First-principles data

polar Pca2₁ orthorhombic HfO2, on a (111) polar-phase template at -2% epitaxial strain, each phase in its own minimum-energy orientation by DFT-PBEsol (remark: not checked against measurements) -> shortest lattice parameter of the pseudocubic cell 4.982 Å, pseudocubic lattice parameter b_pc, with a_pc ≤ b_pc ≤ c_pc 5.010 Å, maximum pseudocubic lattice parameter 5.181 Å
gas-phase reaction Ru(C6H6)(cod) → Ru(C6H6) + cod, cod: 1,5-cyclooctadiene by PBE0-D3(BJ) -> shortest Ru-C distance to the leaving ligand in the reactant 2.129 Å, r_max(Ru–C), leaving ligand, reactant 2.137 Å, sum of Wiberg-Mayer bond orders to the leaving ligand 2.18, net Bader charge on the leaving group in the reactant -0.45 e, electronic bond dissociation energy without fragment relaxation 516 kJ mol⁻¹
Br2 adsorbed on Si-terminated tetragonal MoSi2(112) by RPBE//rev-vdW-DF2 (remark: the same calculation in rev-vdW-DF2 missed its lab check on binding energies) -> Gibbs adsorption energy within the harmonic approximation at 200 °C and 10 Pa 0.11 eV, Gibbs adsorption energy within the harmonic approximation at 300 °C and 10 Pa 0.34 eV, Gibbs adsorption energy within the harmonic approximation at 400 °C and 10 Pa 0.56 eV
amorphous InGaZnO4 with a low mass density of 5.53 g cm⁻³, O atom (bonded to 1 In, 1 Ga and 2 Zn; 2.99 Å from the defect) at interstitial H (charge -1; as H on metal; nearest metals Ga at 1.6 Å, Zn at 2.0 Å, Ga at 2.6 Å, Zn at 3.1 Å and In at 3.2 Å) by DFT (r2SCAN) (remark: such values missed their lab check; a learned potential made the glass; usually not the lowest form at this charge; the sign means little, as η is near 1) -> ¹⁷O quadrupole coupling C_Q (eQV_zz/h) 3.34 MHz, EFG tensor asymmetry 0.94
beta-Ga2O3 (C2/m), Mn on Ga's site, on the Ga site with 6 O neighbours at a mean 2.00 Å, net spin 3 μB at charge +1 and 4 μB at charge 0 by r2SCAN + one-dimensional multiphonon theory with HSE06 coupling (remark: other routes probably dominate; depends on where the coupling is taken; such values missed their lab check badly, and real capture can be far faster) -> direct NMP electron capture cross section, 300 K, charge state +1 1.6e-14 cm²
MoF3 + O⁻ channel of DEA to gaseous MoOF3 by ωB97M-V//ωB97X-D3(BJ) (remark: not checked against measurements) -> 0 K thermochemical limit for the reaction 4.33 eV
cubic indium(III) oxide, pair made of a N atom occupying an O lattice site and a W atom occupying an In lattice site, charge +2, on the In site with 6 O at 2.13 to 2.23 Å, atom: O with 1 W at 1.91 Å and 3 In at 2.29 to 2.42 Å, 1.9 Å from the defect by DFT (r2SCAN) -> ground-state Bader charge of O -1.21 e, shift in the QTAIM atomic charge of O from its value in the defect-free crystal 0.08 e
hydrogenated amorphous silicon, with 10% H (modelled as H12Si108), reaction Si-H + H2 → Si-H + H2 of one molecule with one Si-H bond, at one 1.5 Å bond picked for a low transition state, with the attacked Si bonded to 1 H and 3 Si, and the leaving H to 1 Si by PBE0-D3(BJ) on r2SCAN+rVV10 geometries (remark: the same calculation in r2SCAN+rVV10 missed its lab check on reaction energies; a learned potential made the glass; some cells of the glass have a lower form; an exchange, so it measures only a rearrangement of the glass) -> reaction energy (relative to the gas-phase molecule and pristine glass, by-product in the gas phase, negative if exothermic) 0.00 eV
amorphous Al2O3 with 7.2 OH/nm², reaction Hf(MeCp)2Me(OMe) → Hf(MeCp)2(OMe)* + Me* (Hf(MeCp)2Me(OMe) = methoxo(methyl)bis(methylcyclopentadienyl)hafnium), A = 2.22 nm² per cell by HSE06-D3(BJ)//r2SCAN+rVV10 (remark: not checked against measurements; one patch of a glass that a learned potential made; other bonds change too; the slab has a lower form) -> adsorbed-product state energy with respect to the isolated reactants -0.86 eV
surface reaction cyclo[C(CH2)CCCCHCH](ads) → cyclo[C(CH)CCCCHCH](ads) + H(ads) on Ru(10-15) by harmonic transition-state theory on RPBE//rev-vdW-DF2 -> log10 of the forward rate constant in s⁻¹ at 200 °C 5.7, log10 of the forward rate constant in s⁻¹ at 300 °C 7.0, log10 of the forward rate constant in s⁻¹ at 400 °C 7.9, log10 of the reverse rate coefficient in s⁻¹ per surface site at 300 °C, for unit coverages of the reacting species 7.6
TiN(111) capped by 1 ML O in the next-layer N positions, with one in three O bearing H, reaction O-H* + MoF6 → O-MoF5* + HF, in-plane cell area 0.93 nm², pressure of the gas 10 Pa by transition-state theory on optB88-vdW//r2SCAN+rVV10 (remark: r2SCAN+rVV10 missed its lab check on sticking probabilities; includes a rearrangement of the surface) -> Arrhenius activation energy referenced to the adsorbed state at 250 °C 1.11 eV, log10(k/s⁻¹) from the adsorbed state at 250 °C 0.8
amorphous Si3N4 surface with 4.3 NH2 nm⁻² and 4.3 NH nm⁻², reaction N-H* + Ru(EtCp)(dmpd) → N-Ru(dmpd)* + EtCpH (Ru(EtCp)(dmpd) = (2,4-dimethylpentadienyl)(ethylcyclopentadienyl)ruthenium), in-plane cell area 1.16 nm², pressure of the gas 10 Pa by transition-state theory on rev-vdW-DF2//r2SCAN+rVV10 (remark: this method missed its lab check on sticking probabilities; crowded by its periodic images; its edge-sharing tetrahedra may be unusually reactive; one patch of a glass that a learned potential made; the slab has a lower form; with estimated vibrations) -> log₁₀ of the net reaction rate per surface site (s⁻¹) at 150 °C, side reactions ignored -17.3, log₁₀ of the net reaction rate per surface site (s⁻¹) at 250 °C, side reactions ignored -14.0, log₁₀ of the net reaction rate per surface site (s⁻¹) at 350 °C, side reactions ignored -12.0, log₁₀ of the net reaction rate per surface site (s⁻¹) at 450 °C, side reactions ignored -10.6
clean C54 TiSi2(001) versus amorphous SiO2 with 4.1 OH groups per nm², initial uptake of (cyclopentadienyl)tris(dimethylamido)hafnium with no inhibitor, precursor partial pressure 10 Pa by transition-state theory on optB88-vdW//r2SCAN+rVV10 (no better than guessing on published processes) (remark: r2SCAN+rVV10 missed its lab check on sticking probabilities; first steps on ideal surfaces, not a film's selectivity; one patch of a glass that a learned potential made; the limits are for a further step that takes 1 s or no time; the slab has a lower form; this approach missed its lab check on selectivity; uptake on TiSi2(001) may be too high) -> lower limit of the base-10 logarithm of the rate of uptake on TiSi2(001) relative to that on SiO2 at 350 °C -3.2, upper limit of log10 of the uptake rate on TiSi2(001) over that on SiO2 at 350 °C 0.0
gas-phase dissociative electron attachment e⁻ + SnMe3(vinyl) → SnMe2(vinyl)⁻ + CH3 by PBE0-D3(BJ)//ωB97X-D3(BJ) (remark: not checked against measurements) -> 0 K thermochemical limit for the reaction 1.26 eV
CH3CH2CH2(ads) → CH3CHCH2(ads) + H(ads) on the Ir(111) surface by optB88-vdW//rev-vdW-DF2 (remark: not checked against measurements) -> reaction energy E_rxn, non-interacting separate adsorbates -0.31 eV
amorphous oxide with a metal composition of In:Ga:Zn = 1:2:1, Ga atom (bonded to 5 O; 3.89 Å from the defect) at an O vacancy (charge +2; the missing O was bonded to 2 In and 1 Ga; nearest metals In at 2.4 Å, Ga at 2.6 Å, Ga at 2.8 Å, In at 3.0 Å and Ga at 3.2 Å) by HSE06 on r2SCAN geometries (remark: such values missed their lab check; a learned potential made the glass) -> ⁷¹Ga C_Q -13.1 MHz
clean AlN(11-20), neutral Y atom on Al's site, 1.07 nm² cell by r2SCAN+rVV10 (remark: charges from the smooth valence density) -> Bader charge of the Y atom (in the top atomic layer) 2.01 e, Bader charge of the Y atom (in the second atomic layer) 1.98 e, Bader charge of the Y atom (in the third atomic layer) 1.97 e, Bader charge of the Y atom (in the fourth atomic layer) 1.96 e, Bader charge of the Y atom (in the fifth atomic layer) 1.96 e
gas-phase dissociative ionization e⁻ + GaMe(nBu) → Ga(nBu)⁺ + CH3 + 2 e⁻ by B2GP-PLYP-D3(BJ)//ωB97X-D3(BJ) (remark: not checked against measurements) -> 0 K thermochemical limit for the reaction 8.58 eV
isolated Co adatom on Cu(100) with 25% In in the top layer by RPBE (remark: not checked against measurements; the adatom is metastable, as it's lower once it enters or rearranges the surface; the added element's arrangement is assumed) -> minimum activation energy for surface diffusion by hopping 0.522 eV, exchange diffusion barrier with a surface atom 0.213 eV
rutile germania (No. 136), pair made of an As atom occupying a Ge lattice site and a F atom occupying an O lattice site, charge 0, atom: F with 2 Ge at 1.90 to 1.94 Å, 1 As at 2.31 Å and 2 O at 2.44 to 2.45 Å, part of the defect by HSE06 ΔSCF on r2SCAN geometries (remark: such values missed their lab check, which had only other elements) -> F 1s core-level binding energy shift relative to substitutional F on the O site in charge state +1 -1.11 eV
SO2 adsorbed on α-cristobalite SiO2(101) with 4.9 single silanols per nm², coverage 0.61 per nm², intact by ωB97M-V//r2SCAN+rVV10 (remark: the same calculation in r2SCAN+rVV10 missed its lab check) -> adsorption energy, defined as E(adsorbate/surface) − E(surface) − E(free adsorbate) -0.51 eV
CH3C(O)CC(CH3)O(ads) → CH3C(O)CC(CH2)O(ads) + H(ads) on the Mo(110) surface by rev-vdW-DF2 (remark: this method missed its lab check) -> E_TS − E_IS, with the adsorbed reactant as initial state 0.65 eV
SiClOCH3 adsorbed on Si-terminated TaSi2(10-12) by RPBE//rev-vdW-DF2 (remark: the same calculation in rev-vdW-DF2 missed its lab check) -> formation energy against CH4(g), H2O(g), SiH4(g), HCl(g) and H2(g) 0.01 eV
gas-phase ion-pair formation e⁻ + RuCp(SiH3)(CO) → Ru(SiH3)(CO)⁺ (rearranged) + Cp⁻ + e⁻ by ωB97M-V//ωB97X-D3(BJ) (remark: not checked against measurements) -> 0 K thermochemical limit for the reaction 9.55 eV